DFT results

Calculations on a neutral vacant nitrogen site (Va_N) in ordered Sc0.5In0.5Co3N [P4/mmm] (calculated in a cell of 40 atoms) with DFT (PBEsol) yield a density of states N(E) averaged over approximately EF ± 0.4 eV of 0.799 states/eV per atom, a spin polarization near the Fermi level of -19.82 %, a net μ_spin per cell of 18.29 μ_B and a maximum site-projected spin moment of 0.989 μ_B.